Calculated properties

compound	space group	case	method	result
LuSi2NbO8	I-4	neutral Si vacancy (site 2 of 2), 48-atom cell	r2SCAN+rVV10	M_tot per cell 4 μ_B; largest single-site spin moment (m_max) 0.746 μ_B
Cu4Si	I4/m	(110) surface, 7.9 Å film	PET-OMat-S (machine-learned potential)	surface energy 1.59 J m-2